Computed values

ZrWGe (Pnma), (0 0 1) face, 12.4 Å slab by DFT (PBEsol) -> E_vac − E_F 4.27 eV
Pd₂Ge (I4/mmm), germanium-site zinc, 1 out of 8 by vdW-DF2 (remark: doubtful: it includes the strain energy of another functional's geometry) -> substitutional energy -0.58 eV
Cd₂SSe (Pmmn), (1 0 0) face, 9.7 Å slab by r²SCAN+rVV10 (remark: doubtful: it includes the strain energy of another functional's geometry) -> surface energy γ 0.88 J/m^2
RbNaMg2Bi2 (P4mm) by TPSS -> theoretical largest eigenvalue gap in the neighborhood of the Fermi level 0.313 eV, theoretical energy gap between occupied and unoccupied states 0.313 eV
Hf₅Ti₃C₂N₄ (P1) by DFT (r2SCAN) -> E_f -1.39 eV/atom
Ti₃RhZn₂ (P4mm) by hybrid DFT (HSE06) -> near-Fermi-level density of states (DOS, window half-width ≈ 0.4 eV) 0.429 states/eV per atom
IrB₃ (P6₃/mmc), neutral boron vacancy (4-fold site), 32-site supercell by DFT (PBEsol) -> near-Fermi-level density of states (DOS, window half-width ≈ 0.4 eV) 0.440 states/eV per atom
Ag₂HgSnS₂Se₂ (P1) by GAM -> E_f -0.18 eV/atom
SrSnF₆ (Fm-3m) by DFT (PBEsol) -> E_f -3.08 eV/atom
HgSb2 (P-3m1), Bi substituting for Sb, 5.56% Bi by r²SCAN+SOC -> near-Fermi-level density of states (DOS, window half-width ≈ 0.4 eV) 0.327 states/eV per atom
In₆GaP₅As₂ (Cm), neutral antisite arsenic on the phosphorus sublattice (site 4 of 5), 42-atom supercell, referenced to the pure elements by rMS-RPBEl (remark: doubtful: it includes the strain energy of another functional's geometry) -> formation energy E_f 0.08 eV
CsZnAs (P-6m2), (11-20) face, 6.3 Å slab by PBEsol+D3 -> theoretical band gap 1.10 eV
ZrPt8 (C2/m) by DFT (PBEsol) -> cell length a 9.263 Å, cell parameter along the b axis 8.394 Å, unit-cell parameter c 3.948 Å, mass density 19.74 g/cm³, mean distance to the closest neighbouring atom 2.779 Å, avg. distance from Zr to its 12 NNs 2.784 Å
LuWO₄Cl (P-1) by DD-r²SCANH -> theoretical largest eigenvalue gap in the neighborhood of the Fermi level 5.895 eV, theoretical energy gap between occupied and unoccupied states 5.895 eV
MgRu₂Al₃ (P4/mmm), (1 0 1) face, 11.7 Å slab by r²SCAN+D3(BJ)-ATM+SOC -> near-Fermi-level density of states (DOS, window half-width ≈ 0.2 eV) 0.428 states/eV per atom
Sn₂SbSe₄ (Fdd2), (1 0 0) face, 10.4 Å slab by rMS-RPBEl -> theoretical band gap 0.00 eV